Simulation summary

According to PBE0-D3(BJ)//ωB97X-D3(BJ), the reactant complex of the gas-phase protolysis YCp3 + CH3OH → Y(CH3O)Cp2 + CpH (singlet) (remark: not checked against measurements) has an enthalpy at 298 K relative to the separated reactants of -55.0 kJ/mol.
At the transition-state theory on RPBE//r²SCAN+rVV10 level, the etch step (*O)3SiF + CH3F(g) → (*O)2SiF2 + *OCH3 (CH3F breaking the Si-O back bond) on amorphous SiO2 with a surface F coverage of 4.1 nm⁻² (at the Si that starts bonded to F at 1.56, O at 1.61, O at 1.62 and O at 1.64 Å, whose 1.61 Å bond breaks, 1.45 nm² cell) (remark: r2SCAN+rVV10 missed its lab check on barriers; one patch of a glass that a learned potential made; one site of one small amorphous model; other bonds change too; the surface is metastable, as it has a lower form) shows a log10 of the rate of crossing the barrier in s⁻¹ (from the gas at 1 Torr, per free site, 25 °C) of -48.1, a log10 of the rate of crossing the barrier in s⁻¹ (from the gas at 1 Torr, per free site, 250 °C) of -26.6 and a log10 of the rate of crossing the barrier in s⁻¹ (from the gas at 1 Torr, per free site, 600 °C) of -14.9.
According to transition-state theory on rev-vdW-DF2//r²SCAN+rVV10, the etch step (*Ge)2(*SiH)Ge(OH) + H2O(g) + H2O(g) → (*Ge)(*SiH)Ge(OH)2 + *GeH + H2O(g) (H2O breaking the Ge-Ge back bond, with a second H2O as the proton's relay) on Si0.5Ge0.5(100)(2×1) with two H per dimer (one on each atom) (1.22 nm² cell) (remark: r2SCAN+rVV10 missed its lab check on barriers; one random arrangement of the alloy) has a log10 of the rate constant of crossing the barrier in s⁻¹ (from the adsorbed state, 25 °C) of -15.2, a log10 of the rate constant of crossing the barrier in s⁻¹ (from the adsorbed state, 250 °C) of -4.0 and a log10 of the rate constant of crossing the barrier in s⁻¹ (from the adsorbed state, 600 °C) of 2.0.
According to DD-r²SCAN, a lithium-for-gallium substitution paired with a magnesium-for-gallium substitution in wurtzite GaN (net spin 1 μB at charge -2 and 0 μB at charge -3) (remark: the pair isn't bound at some charges; such values missed their lab check) has a relaxation energy (charge -2, from the geometry of charge -3) of 0.71 eV, a Huang Rhys factor (charge -2, from the geometry of charge -3) of 16, an effective phonon energy (charge -2, along the -2/-3 configuration coordinate) of 40 meV, a relaxation energy (charge -3, from the geometry of charge -2) of 0.81 eV, a Huang Rhys factor (charge -3, from the geometry of charge -2) of 16 and an effective phonon energy (charge -3, along the -2/-3 configuration coordinate) of 47 meV.
According to r²SCAN, an iron-for-gallium substitution paired with a lithium-for-gallium substitution in beta-Ga2O3 (in its lowest form at each charge) (remark: not checked against measurements) has a relaxation volume (charge -2, Fermi level at the valence band top) of 5.4 Å³ and a relaxation volume (charge -2, Fermi level at the conduction band bottom) of -9.0 Å³.
At the DD-r²SCAN level, a boron-for-silicon substitution paired with a titanium-for-hafnium substitution in zircon-type HfSiO4 (in its lowest form at each charge) (remark: the pair may not be bound; the supercell may bias an open shell's anisotropy; not checked against measurements) shows a lowest principal value of the elastic dipole (positive if it expands the crystal) (charge -3, Fermi level at the valence band top) of 0.7 eV, a middle principal value of the elastic dipole (positive if it expands the crystal) (charge -3, Fermi level at the valence band top) of 1.6 eV and a highest principal value of the elastic dipole (positive if it expands the crystal) (charge -3, Fermi level at the valence band top) of 6.1 eV.
According to HSE06 on r²SCAN geometries, an In atom (bonded to 6 O at 2.05 to 2.50 Å) in amorphous In-Zn mixed oxide with a molar In-to-Zn ratio of 2:1 (defect-free, quenched sample 5) (remark: such values missed their lab check, which had only other elements; a learned potential made the glass) has a quadrupole coupling C_Q of ¹¹⁵In of 235 MHz.
At the r²SCAN+rVV10 level, the etch step (*Si)2SiI2 → the surface without it + SiI2(g) (SiI2 leaving; once the site has reacted with 1 HI) on Si(111), with one H on each top Si atom (1.15 nm² cell) (remark: its k-points omit Γ, so the gap may be too wide; the saddle may be that of another motion) shows a calculated gap of the thin slab with its surface states (at the transition state) of 0.74 eV.
At the r²SCAN level, antimony interstitial migration in cubic NbC [Fm-3m] (remark: not checked against measurements; a lower path may be missing) shows a migration barrier (in all three dimensions) of 4.27 eV, a solution energy at the highest saddle (against bulk Sb) of 15.72 eV and a migration barrier as a true interstitial, never resting on a host atom's site of 1.58 eV.
At the r²SCAN with HSE06 band edges level, a tin-for-arsenic substitution in cubic ordered AlSb0.125As0.875 [F-43m] (an ordered alloy, on the 24g site with 4 Al neighbours at a mean 2.47 Å, in the growth that favours it most, with chemical potentials relative to the elements of 0 eV for Sn and -1.25 eV for As) (remark: not checked against measurements) shows a formation energy with Fermi level at valence band top (charge 0) of 1.30 eV, a formation energy with Fermi level at valence band top (charge -1) of 2.15 eV and a formation energy with Fermi level in mid gap of 1.30 eV.
According to PBEsol, perovskite BaTiO3 with 1 Ba replaced by Sr and 1 Ti by Hf in a supercell of 8 formula units (one quasi-random cell, stress-free, space group R3m) (remark: not checked against measurements) has a calculated band gap of 2.42 eV.
According to optB88-vdW//rev-vdW-DF2, the reaction Si3H8* → SiH3SiHSiH3* + H* on Si-terminated Mo3Si(110) precovered with 3.0 CO per nm² (1.35 nm² cell) (remark: not checked against measurements; it may split as it lands; an adsorbate has partly split) has a reaction energy (each species adsorbed separately) of -0.12 eV.
At the HSE06 on r²SCAN geometries level, an O atom (bonded to 1 In, 2 Ga and 1 Zn; to 1 In and 2 Ga without the defect; 2.68 Å from the defect) at an O vacancy (charge +2; the missing O was bonded to 2 Ga and 2 Zn; nearest metals Ga at 1.7 Å, Zn at 2.1 Å, Ga at 2.5 Å, Zn at 2.7 Å and Ga at 3.1 Å) in InGaZnO4 (amorphous, low density, 4.75 g/cm³) (remark: such values missed their lab check; a learned potential made the glass; includes a lasting rearrangement of the glass) shows a quadrupole coupling C_Q of ¹⁷O of 5.20 MHz.
At the r²SCAN+rVV10 level, Hf0.5Zr0.5O2:Si,Ce (6.25 and 6.25 cat%, respectively) in the monoclinic P21/c phase (stress-free, one quasi-random Hf14Zr14Si2Ce2O64 cell) (remark: the monoclinic phase is strongly distorted) shows a monoclinic angle of 98.1 degrees and a volume per cation site of 35.03 Å³.
At the ωB97M-V//ωB97X-D3(BJ) level, gaseous Mo(iPrCp) (name: (isopropylcyclopentadienyl)molybdenum) shows an adiabatic electron affinity of 0.97 eV.
According to PBE0-D3(BJ)/SMD//B3LYP-D4, HCl-mediated Ge–O bond cleavage in Ge(GeH3)(OH)2–OGeH3 in water, a cluster model of germanium's native oxide (3 further explicit waters, etchant at 1 mol/L, its parts already together, associative path) (remark: this method missed its lab check) has a Gibbs energy barrier at 25 °C (largest rise from the reactants or any minimum reached first) of 21.4 kJ/mol and a log10 of the Eyring rate per bond in s⁻¹ (25 °C, 1 mol/L of preassociated etchant) of 9.1.
At the r²SCAN+rVV10 level, the etch step (*N)SiF3 + CH3F(g) → *N(CH3) + SiF4(g) (CH3F breaking the last Si-N back bond; once the site has reacted with 2 HF) on F/NH-terminated β-Si3N4(0001) (6.0 F/nm², 6.0 NH/nm²) (1.50 nm² cell) (remark: one edge is a state of the slab's back) shows a lowest unoccupied level of the slab (after the step, with any gaseous product gone, relative to vacuum) of -1.38 eV.
At the ωB97X-D3(BJ) level, gaseous GaCl2(hmds) (name: (bis(trimethylsilyl)amido)dichlorogallium) shows a Hirshfeld charge on the Ga atom of 0.53 e, a Hirshfeld charge on each Cl atom of -0.21 e and a Hirshfeld charge on the bis(trimethylsilyl)amido ligand of -0.11 e.
According to ωB97M-V/SMD//B3LYP-D4, the aqueous cleavage of the Ga-O bond of Ga(OH)2(H2O)-OZn(OH)(H2O)2 (a cluster model of an oxide of In, Ga, Zn or Sn, such as IGZO or ITO) by oxalic acid (3 further explicit waters, etchant at 1 mol/L, a path on which the metal first binds the new group) (remark: this method missed its lab check; no saddle was found, so a constrained structure stands in for it; includes the metal's uptake of water; the metal may hold too few waters; forms with a further bridge, which can be much lower, were left out) has an electronic energy of the second transition state relative to the separated reactants (Ga-O forms) of -135.8 kJ/mol.
At the harmonic transition-state theory on rev-vdW-DF2 level, the reaction HCOOH* → HCO* + OH* on Rh(111) precovered with 1.9 (MeCp) per nm² (1.57 nm² cell) (remark: this method missed its lab check on clean surfaces' barriers) shows a log10 of the forward rate constant in s⁻¹ (200 °C) of 8.6, a log10 of the forward rate constant in s⁻¹ (300 °C) of 9.2, a log10 of the forward rate constant in s⁻¹ (400 °C) of 9.7 and a log10 of the backward rate constant in s⁻¹ (300 °C, per site at unit coverages) of 7.6.
At the B3LYP-D4/C-PCM level, the fourth transition state in the aqueous cleavage of the Si-N bond of SiF3-N(SiH3)2 (a cluster model of silicon nitride) by F⁻ (4 further explicit waters, etchant at 1 mol/L, associative path; at this point: Si-N breaks) shows a Si-N distance (bond to the leaving group) of 2.726 Å and a magnitude of the imaginary frequency of 68 cm-1.
At the DD-RSH-CAM level, the nitrogen interstitial in tetragonal ordered AlSb0.5As0.5 [P-4m2] (an ordered alloy) (remark: a lower state may be missing; this method missed its lab check) shows a highest stable charge of 1 e and a lowest stable charge of -3 e.
At the ωB97X-D3(BJ) level, an intermediate of the gas-phase oxidative addition NbCp(CO)3 + SiH2Cl2 → NbH(SiHCl2)Cp(CO)3 (singlet, with both the old and the new bonds) shows an entropy at 298 K and 1 bar relative to the separated reactants of -183.0 J/(mol K), a C-Si distance (additional bond between the two reactants) of 2.55 Å, a C-Si Mayer bond order (additional bond between the two reactants) of 0.17, a C-H distance (additional bond between the two reactants) of 1.94 Å, a C-H Mayer bond order (additional bond between the two reactants) of 0.13 and a total Hirshfeld charge on the first reactant's atoms of 0.21 e.
According to DD-r²SCAN, a fluorine-for-oxygen substitution in zircon-type ZrSiO4 (net spin 0 μB at charge +1 and 1 μB at charge 0) (remark: one charge is never the lowest (negative U); the carrier changes its orbital on the way; from an extrapolated curve; such barriers missed their lab check, and real ones can be far lower) has a classical capture barrier from the configuration-coordinate curves (electron capture at charge +1) of 0.02 eV.
At the HSE06 level, Ir on Te's site in α-TeO2 [P41212] shows a distance from the Ir atom to its nearest neighbour, O (charge -1) of 1.93 Å, a displacement of the Ir atom from the lattice site (charge -1) of 0.23 Å, a distance from the Ir atom to its nearest neighbour, O (charge -2) of 1.95 Å, a displacement of the Ir atom from the lattice site (charge -2) of 0.67 Å, a distance from the Ir atom to its nearest neighbour, O (charge -3) of 2.05 Å and a displacement of the Ir atom from the lattice site (charge -3) of 0.71 Å.
At the PBE0-D3(BJ)//ωB97X-D3(BJ) level, the post-reaction complex of the ligand exchange ReF6 + AlCl3 → ReClF5 + AlCl2F in the gas phase (doublet) (remark: not checked against measurements; strong spin-orbit coupling is left out) shows an enthalpy at 298 K relative to the separated reactants of -72.4 kJ/mol.
According to optB88-vdW//rev-vdW-DF2, Ti(N(CH3)2)4 adsorbed on Si-terminated C54-TiSi2(111) precovered with 5.5 I per nm² (1.82 nm² cell) (remark: the same calculation in rev-vdW-DF2 missed its lab check on clean surfaces; the clean surface was searched harder than the layer; it binds differently on the clean surface) has a change in adsorption energy from the clean surface (positive if weaker) of 1.00 eV.
At the optB88-vdW//rev-vdW-DF2 level, the reaction Ru(Me-amd)2(CO)2* → Ru(CH3NC(CH3)NCH2)(Me-amd)(CO)2* + H* on Ru(0001) precovered with 13.2 Al per nm² (1.59 nm² cell, Me-amd: N,N'-dimethylacetamidinate) (remark: the same calculation in rev-vdW-DF2 missed its lab check on clean surfaces' barriers; the barrier may be too high, as the path starts above the reactants' lowest state; the surface itself rearranges; the layer rearranges into a higher form than its reference, and a lower one may exist; the search may have missed a lower arrangement of the layer) shows an activation barrier from the adsorbed reactant of 2.18 eV and an energy of the transition state relative to the gas-phase reactant of 0.15 eV.
According to ωB97M-V//r²SCAN+rVV10, the reaction Zr* + 4 F* + 2 H(Me2amd)(g) → Zr vacancy + ZrF2(Me2amd)2(g) + 2 HF(g) (Me2amd = N,N'-dimethylacetamidinate) at a top Zr atom (originally bonded to 6 F; already out on the surface, 6.4 Å from its lattice site) on fluorinated (-111) facet of m-ZrO2 carrying 18.0 F per square nanometre (in a rebuilt form of the surface, 1.33 nm² cell) (remark: r2SCAN+rVV10 missed its lab check on which materials etch; the last uptake includes an O atom's return to its site; the surface has many rebuilt forms, and lower ones may exist; the surface is metastable, as it has a lower form) has an overall reaction energy per atom removed of 3.27 eV.
According to HISS, P on Si's site next to a vacancy of Si in 4H-SiC [P63mc] (on the hexagonal site of Si and the quasi-cubic site of Si, net spin 3 μB at charge 0 and 2 μB at charge -1, in a metastable form at charge -1) (remark: the spin is unsure; such values missed their lab check) has a vertical emission energy if radiative (electron capture at charge 0) of 1.12 eV, a vertical photoionization energy (electron release from charge -1) of 1.88 eV, a vertical emission energy if radiative (hole capture at charge -1) of 1.80 eV and a vertical photoionization energy (hole release from charge 0) of 2.56 eV.
According to rev-vdW-DF2, an ordered monolayer of the thiol C12H26S (R-SH → RS* + H*, R = dodecyl, H* on a surface anion) on clean RuO2(110) surface (5.1 molecules per nm², 2 per cell) (remark: this kind of calculation missed its lab check; r2SCAN+rVV10's magnetism here may be an artefact; a packing that reacted further is lower, so the layer may not last; without spin, though the layer may be magnetic) has a monolayer thickness (from the uncoated surface's top atom to the molecules', not counting H) of 16.1 Å.
At the RPBE ΔSCF on r²SCAN+rVV10 geometries level, a C atom (in C4H10AlO; bonded to 3 H and Al) of the adsorbed product of the step AlMe2(OiPr) → AlMe(OiPr)* + Me* on clean Al(111) (coverage 0.91 per nm²) (remark: not checked against measurements; the product may have lower forms; the hole is probably overscreened in this small cell) shows a core-level C 1s binding-energy shift (relative to C bonded to 3 H and Al in gaseous AlMe2(OiPr), after adding the adsorbate-free surface's work function) of -1.58 eV.